First-principles data

Within r2SCAN+rVV10, Hf replacing Ti (site 3 of 3) in CrTi3TaC5 (R3m, no. 160) (site fraction 1/12) (remark: doubtful: it includes the strain energy of another functional's geometry) is found to have a substitution energy E_sub of 0.1 eV. Within HSE06, In replacing Ti in TiS (P6_3/mmc, no. 194) (site fraction 1/18) is found to have a substitution energy E_sub of 4.4 eV. Lu replacing Hf in Hf2Ge (I4/mcm, no. 140) (site fraction 1/16) was studied in HSE06 (remark: doubtful: it includes the strain energy of another functional's geometry), where its substitution energy E_sub equals 0.6 eV. Within HSE06, S replacing O (next to 2 Cu) in Ba2CuO3 (Immm, no. 71) (site fraction 1/15) (remark: doubtful: it includes the strain energy of another functional's geometry) is found to have a substitution energy E_sub of 2.0 eV. Bi replacing Pt (site 3 of 4) in SnPt4S7Se3 (P3m1, no. 156) (site fraction 1/12) was studied in r2SCAN+D3(BJ), where its substitution energy E_sub equals 1.3 eV. Within PET-OMat-S (machine-learned potential), B replacing Sn in stannite-type Cu2HgSnSe4 (site fraction 1/4) is found to have a substitution energy E_sub of 1.3 eV. Within PBEsol, In substituting for Sn in Cd3SnSe4 (I-42m) (1 in 4) is found to have a substitution energy E_sub of -0.3 eV. Within PBEsol, Ni replacing Au in AuGa (Pnma, no. 62) (site fraction 1/16) is found to have a substitution energy E_sub of -0.1 eV. Ag replacing Au in Ca4AuGa3 (Pmm2, no. 25) (site fraction 1/4) was studied in optB88-vdW (remark: doubtful: it includes the strain energy of another functional's geometry), where its substitution energy E_sub equals 1.1 eV. Within PBEsol, Hf replacing Ti in TiMnCoPt (F-43m, no. 216) (site fraction 1/8) is found to have a substitution energy E_sub of 0.0 eV. Within PET-OMat-S (machine-learned potential), Ge substituting for Al in Sc9ZrAl2 (P4/mmm) (1 in 4) is found to have a substitution energy E_sub of -0.6 eV. Within vdW-DF2, Sb replacing Se in Pb2SnS2Se (P-3m1, no. 164) (site fraction 1/4) (remark: doubtful: it includes the strain energy of another functional's geometry) is found to have a substitution energy E_sub of 2.2 eV. Within r2SCAN, As replacing Si in D88 Zr5Si3 (site fraction 1/12) is found to have a substitution energy E_sub of -0.7 eV. Within r2SCAN+SOC, Mo replacing Ti in Ti2TaMn (P4/mmm, no. 123) (site fraction 1/16) (remark: doubtful: it includes the strain energy of another functional's geometry) is found to have a substitution energy E_sub of 0.1 eV. Y substituting for Sc (site 2 of 3) in Sc6ZnSnN8 (P-42m) (1 in 12) was studied in BEEF-vdW, where its substitution energy E_sub equals 0.5 eV. Within LDA, Pt substituting for Ge in Cr3Ge (Pm-3n) (1 in 8) (remark: doubtful: it includes the strain energy of another functional's geometry) is found to have a substitution energy E_sub of 0.7 eV. Within PBEsol, a Ni substitutional (14-fold site) in omega-Ti (site fraction 1/36) is found to have a substitution energy E_sub of 0.3 eV. In replacing Ge in GeO2 (Pnma, no. 62) (site fraction 1/8) was studied in HSE06 (remark: doubtful: it includes the strain energy of another functional's geometry), where its substitution energy E_sub equals 3.7 eV. Within r2SCAN+D3(BJ), N substituting for S (site 1 of 3) in HfSnS3Se (P-1) (1 in 12) (remark: doubtful) is found to have a substitution energy E_sub of 3.0 eV. Zr replacing Hf in ScHfPd4Ga2 (P-6m2, no. 187) (site fraction 1/4) was studied in PBEsol, where its substitution energy E_sub equals -0.1 eV. Nb replacing Si (site 2 of 4) in SiO2 (P1, no. 1) (site fraction 1/16) was studied in MS-B86bl (remark: doubtful: it includes the strain energy of another functional's geometry), where its substitution energy E_sub equals 2.4 eV. Au replacing Cu (next to 3 Cu and 9 Pt) in Pt2Cu (P3m1, no. 156) (site fraction 1/12) was studied in PBEsol, where its substitution energy E_sub equals 0.3 eV. Nb substituting for Co in D019 MoCo3 (P63/mmc) (1 in 18) was studied in SevenNet-l3i5 (machine-learned potential), where its substitution energy E_sub equals 0.6 eV. Ga substituting for Sn in SiSn (F-43m) (1 in 16) was studied in HSE06 (remark: doubtful: it includes the strain energy of another functional's geometry), where its substitution energy E_sub equals 0.3 eV. Ga substituting for Pt in HfRhPtZn (I-4m2) (1 in 8) was studied in HSE06, where its substitution energy E_sub equals 2.3 eV. Within r2SCAN+D3(BJ)-ATM, B substituting for C (next to 3 V and 3 Zr) in Zr3VIn2C2 (P3m1) (1 in 8) (remark: doubtful: the cells may be in different spin or electronic states, so their differences needn't come from the stated change) is found to have a substitution energy E_sub of 0.5 eV. I replacing S in ordered KNaS0.5Se0.5 (P4mm, no. 99) (site fraction 1/4) was studied in r2SCAN+rVV10 (remark: doubtful), where its substitution energy E_sub equals 1.6 eV. Within MACE-MPA-0 (machine-learned potential), Ge replacing Sn in SnZnCrSe4 (Imma, no. 74) (site fraction 1/4) is found to have a substitution energy E_sub of 0.2 eV. Tl replacing Pb (site 4 of 4) in ordered Pb2SnS1.5Se1.5 (P1, no. 1) (site fraction 1/8) was studied in HSE06 (remark: doubtful: it includes the strain energy of another functional's geometry), where its substitution energy E_sub equals 0.5 eV. Ag replacing Zn in Sc4ZrZn (P4/mmm, no. 123) (site fraction 1/4) was studied in BEEF-vdW, where its substitution energy E_sub equals 0.4 eV. Within PET-OMat-S (machine-learned potential), Sb replacing S (site 1 of 2) in GaAlS3 (R32, no. 155) (site fraction 1/24) is found to have a substitution energy E_sub of 2.7 eV. Si substituting for Te (6-fold site) in rhombohedral Bi2Te3 (R-3m) (1 in 21) was studied in HSE06+D3(BJ), where its substitution energy E_sub equals 2.8 eV.